Calculated properties

Compound  Space group  Case  Method  Remark  Result
BaNa₂GeSSe₃  Cm  (001) biaxial strain, ε∥ = +2%, ε⊥ = 0  r2SCAN meta-GGA  -  hole effective mass (harmonic mean over directions) 1.098 m_e; E(ε) − E(0) 3.935 meV per atom; average in-plane normal stress (+ tensile, − compressive) 1.208 GPa
Mg2PbO4  C2/m  -  GGA-PBEsol  doubtful  hole effective mass (harmonic mean over directions) 2.228 m_e